First-principles data

compound & symmetry & case & theory & mean atomic volume [A^3/atom] \\
\hline
Zr$_{2}$Pt$_{2}$GaBi & I$\bar{4}$2d & +2% biaxial strain in the (110) plane & GGA-PBEsol & 21.4 \\